$\mathrm{Sn_{Y}}$ in C-type Y$_{2}$O$_{3}$ (charge -2, spin 1/2, on the Y site with 6 O at a mean 2.28 Å, about C3 symmetry, nucleus: Y with 6 O at 2.21 to 2.36 Å, 3.56 Å from the atom with the most spin, mean of 3 alike) was studied in HSE06 (remark: this charge is never the stable one; the isotropic part lacks core polarization), where its isotropic hyperfine constant a of yttrium-89 equals -5.33 MHz and its axial component b of the ⁸⁹Y hyperfine tensor (where A∥ = a + 2b) equals -1.50 MHz.